Calculated properties

We ran r²SCAN on the (100) surface plane of LaAg₄Al₂ (I4/mmm, #139) (7.0 Å thick) and found that its mean nearest-neighbor separation is 2.777 Å, its slab thickness d between the centres of the outermost atoms is 6.136 Å and its minimum nearest-neighbour distance is 2.706 Å.
When the (001) surface of Ti2VSi6 (C222) (12.9 Å film) is calculated with r²SCAN, the mean nearest-neighbor separation is 2.519 Å, the slab thickness d between the centres of the outermost atoms is 10.89 Å and the minimum nearest-neighbour distance is 2.498 Å.